Formula	Symmetry	Method	Result
Mo2V2O11	No. 166	PBE+D3(BJ)	elastic stiffness coefficient c33 47.19 GPa; elastic stiffness coefficient c44 23.06 GPa; VRH Poisson's ratio 0.267
Zn5CdS6	No. 156	r2SCAN	elastic stiffness coefficient c33 145.6 GPa; elastic stiffness coefficient c44 24.88 GPa